Task: estimate the LDA result for Cs2KRhH6 (Fm-3m).
Answer: Hill-averaged Poisson ratio 0.279, isotropic aggregate VP 3.285 km/s, polycrystalline shear wave velocity 1.818 km/s and Debye temperature (elastic) 240.1 K

Task: estimate the PBEsol result for TaW2Nb (C2/m).
Answer: Hill-averaged Poisson ratio 0.351, isotropic aggregate VP 4.786 km/s, polycrystalline shear wave velocity 2.291 km/s and Debye temperature (elastic) 301.6 K

Task: estimate the PBEsol result for cubic perovskite BaNbO3 (Pm-3m) (at a pressure of 10 GPa).
Answer: Hill-averaged Poisson ratio 0.297, isotropic aggregate VP 7.267 km/s, polycrystalline shear wave velocity 3.908 km/s and Debye temperature (elastic) 553.4 K

Task: estimate the PBEsol result for B2 YAl.
Answer: Hill-averaged Poisson ratio 0.259